Simulation summary

Task: estimate the MACE-MPA-0 (machine-learned potential) result for VRu₃ (Pmm2, no. 25).
Answer: lowest optical phonon frequency at Γ (imaginary shown as negative) 103.0 cm^-1